| Formula | Symmetry | System | Theory | Remark | Result |
|---|---|---|---|---|---|
| Si | - | interstitial W (W_i) diffusion, path: the lowest for long-range travel, charge +1 | HSE06 | a change of spin could lower the barrier; the same calculation in r2SCAN missed its lab check | migration volume (positive if pressure raises the barrier) 11.5 Å³; slope of the migration barrier with tensile biaxial strain in the (001) plane -89 meV/%; slope of the migration barrier with tensile strain under uniaxial stress along [110] (minimum over orientations) -45 meV/%; slope of the migration barrier with tensile strain under uniaxial stress along [110] (maximum over orientations) -38 meV/% |
| 4H-SiC | P6_3mc, hexagonal | interstitial Ru (Ru_i) diffusion, path: the lowest for long-range travel within one plane, charge +2 | GGA-PBEsol | a rival form or path lies close; not checked against measurements | migration volume (positive if pressure raises the barrier) 5.8 Å³; slope of the migration barrier with tensile biaxial strain in the (001) plane -74 meV/%; slope of the migration barrier with tensile strain under uniaxial stress along [100] (minimum over orientations) -62 meV/%; slope of the migration barrier with tensile strain under uniaxial stress along [100] (maximum over orientations) 12 meV/% |